DFT results

* clean (100) surface of germanium with p(2×2) ordering of buckled dimers, Hf atom (bonded to 3 N and 5 C, and to Ge of the surface) of intact adsorbed HfCp(NMe2)3, coverage 0.78 per nm²: r2SCAN+rVV10 (remark: partly dissociated, with a bond stretched by over 18%) length of the shortest hafnium–nitrogen bond 2.08 Å, longest Hf–N bond length 2.42 Å, length of the shortest hafnium–carbon bond 2.46 Å, longest Hf–C bond length 2.59 Å, distance from adsorbate Hf to the bonded surface Ge atom 2.92 Å, vertical distance above the highest heavy atom of the adsorbate-free surface 2.2 Å